PET-OMat-S (machine-learned potential) run on AsNb2P3Ta2 [Pmm2, #25] finished: atomic volume = 16.5 A^3/atom
rSCAN run on Hf2S3Te [P3m1, #156] (remark: doubtful: it includes the strain energy of another functional's geometry) finished: formation energy = -1.59 eV per atom
r²SCAN+D3(BJ) run on Sr2TeI2 [P-3m1], +2% biaxial strain in the (0001) plane, other dimensions held (remark: without LO-TO splitting) finished: ω_max(Γ) = 146 cm^-1
MACE-MPA-0 (machine-learned potential) run on Cu2In [Fd-3m, #227] finished: formation energy = -0.01 eV per atom; vs lab value: Cu2In (η, P63/mmc): formation enthalpy = -24 kJ/mol
MS-PBEl run on CoP2RhY [I-4m2, #119] (remark: not the ground state) finished: formation energy = -1.03 eV per atom
PET-MAD-S 1.6 (machine-learned potential) run on GePb3SSe3 [Cm, #8] finished: formation energy = -0.54 eV per atom
DFT-LDA run on Fe3MoSi2 [P4/mmm, #123] finished: atomic volume = 10.8 A^3/atom
OFR2 run on GaKO2 [I-42d, #122] finished: formation energy = -1.91 eV per atom
DFT-LDA run on SSe2 [C2, #5], ε_biax = +2.4% in the (010) plane, all other strains zero finished: computed minimum direct band gap = 1.094 eV
SevenNet-0 (machine-learned potential) run on SrAgGe3 [I4mm] finished: single-crystal elastic constant C44 = 7.70 GPa, Poisson's ratio from the Hill-averaged bulk and shear moduli = 0.431, aggregate compressional wave velocity VP = 3.332 km/s, S-wave velocity of the polycrystalline material = 1.159 km/s, elastic Debye temperature θD = 138.1 K
PET-MAD-S 1.6+D3(BJ) (machine-learned potential) run on Cu2I6Te [R-3, #148] finished: arithmetic mean of the Voigt and Reuss shear moduli = 9.08 GPa, Young's modulus E in the Hill approximation = 23.15 GPa, single-crystal elastic constant C11 = 41.75 GPa, single-crystal elastic constant C12 = 17.73 GPa, single-crystal elastic constant C13 = 6.23 GPa, single-crystal elastic constant C33 = 22.21 GPa
DFT (PBEsol) run on Al2Au2SSe3 [P1, #1] finished: aggregate compressional wave velocity VP = 3.894 km/s, S-wave velocity of the polycrystalline material = 2.018 km/s, elastic Debye temperature θD = 244.2 K